First-principles data

- GdNaO2 in I41/amd, +3% biaxial strain in the (001) plane: GGA-PBE unit-cell parameter a 4.818 Å, c 10.26 Å, ρ 5.920 g/cc, mean distance to the closest neighbouring atom 2.334 Å, shortest O–neighbor distance in the first coordination shell 2.305 Å, distance from O to its farthest first-shell neighbor 2.423 Å; vs experiment: unstrained GdNaO2 (tetragonal α-LiFeO2 structure, I41/amd): a = 4.66, c = 10.52 Å
- B4Co3Ni5 in Amm2, -1% biaxial strain in the (001) plane: GGA-PBE unit-cell parameter a 4.193 Å, lattice parameter b 6.959 Å, c 7.098 Å, ρ 8.234 g/cc, mean distance to the closest neighbouring atom 2.069 Å, shortest B–neighbor distance in the first coordination shell 1.957 Å
- Zn5S4Se in R3m: GGA-PBEsol unit-cell parameter a 3.824 Å, c 46.97 Å, ρ 4.472 g/cc, mean distance to the closest neighbouring atom 2.330 Å, shortest Zn–neighbor distance in the first coordination shell 2.315 Å, distance from Zn to its farthest first-shell neighbor 2.437 Å
- MgS4SeZn4 in R3m: GGA-PBE unit-cell parameter a 3.915 Å, c 48.38 Å, ρ 3.825 g/cc, mean distance to the closest neighbouring atom 2.387 Å, shortest Mg–neighbor distance in the first coordination shell 2.466 Å, distance from Mg to its farthest first-shell neighbor 2.499 Å